DFT results

Formula & Symmetry & System & Method & Volume [Å³ per atom] \\
\hline
Ru2Al9 & P2_1/c, no. 14 & - & PBE & 17 \\
WNbS2Te2 & P3m1, no. 156 & under uniaxial strain of -1% in the [11-20] direction & rVV10 & 23 \\